Calculated properties

wz-GaN:Li,Ti with 8.33% Li and 16.7% Ti as percentages of all cation sites, stress-free, one Ga36Ti8Li4N48 SQS, most favourable unconstrained ferroelectric reversal path identified in a cell of 48 f.u.
functional: DFT-PBEsol
remark: not checked against measurements
switching barrier Eb: 74.4 meV per formula unit

polar orthorhombic (Pca21) ZrO2 with Si on 3.12% of the cation sites and Sn on 3.12% of the cation sites, stress-free, one quasi-random Zr30SiSnO64 cell, lowest unconstrained path found for polarization reversal in 32 formula units
functional: r2SCAN+rVV10
remark: not checked against measurements; the path passes a structure below both polar states
switching barrier Eb: 2.5 meV per formula unit

nitrogen-doped polar orthorhombic HfO2 (space group Pca2_1), N on 3.12% of anion sites, compensating V_O on 1.56% of O sites, (111) orientation, +2% equibiaxial strain, Hf32O61N2 simulation cell, homogeneous switching through the tetragonal (T) phase
functional: DFT-r2SCAN
remark: not checked against measurements; the tetragonal structure is distorted
switching barrier Eb: 46.2 meV per formula unit
energy of the polarization-reversed state with respect to the starting state, for a fixed dopant arrangement: -1.0 meV per formula unit
Ps along c (ΔP/2): 43.2 μC/cm2

wz-GaN:Ca,Zr with 16.7% Ca and 16.7% Zr as percentages of all cation sites, (0001) film, εxx = εyy = +2%, single SQS cell (Ga32Ca8Zr8N48), lowest unconstrained switching pathway found, 48 f.u. switched
functional: DFT-r2SCAN
remark: not checked against measurements
switching barrier Eb: 67.4 meV per formula unit

wz-Al0.75Sc0.25N:Mg,Ti with 8.33% Mg and 8.33% Ti as percentages of all cation sites, stress-free, one Al28Sc12Ti4Mg4N48 SQS, most favourable unconstrained ferroelectric reversal path identified in a cell of 48 f.u.
functional: r2SCAN+rVV10
remark: not checked against measurements
switching barrier Eb: 45.9 meV per formula unit

(Mg, Hf)-codoped wurtzite AlN (25% and 25% of cation sites, respectively) with the dopants ordered into continuous columns parallel to c, no applied stress, Al24Mg12Hf12N48 supercell, polarization reversed uniformly by way of the layered hexagonal phase
functional: HSE06 on r2SCAN+rVV10 geometries
remark: not checked against measurements
switching barrier Eb: 54.2 meV per formula unit

wz-Al0.67Sc0.33N:Ca,Hf with 8.33% Ca and 8.33% Hf as percentages of all cation sites, unstressed, one Al24Sc16Hf4Ca4N48 SQS, uniform polarity inversion across the flat-layer hexagonal state
functional: DFT-r2SCAN
remark: not checked against measurements
switching barrier Eb: 62.4 meV per formula unit
energy of the polarization-reversed state with respect to the starting state, for a fixed dopant arrangement: 10.7 meV per formula unit
Ps along c (ΔP/2): 92.1 μC/cm2

polar orthorhombic (Pca21) Hf0.25Zr0.75O2 with Y on 6.25% of the cation sites and compensating vacancies on 1.56% of the O sites, stress-free, one quasi-random Zr23Hf7Y2O63 cell, lowest unconstrained path found for polarization reversal in 32 formula units
functional: DFT-PBEsol
remark: not checked against measurements
switching barrier Eb: 30.3 meV per formula unit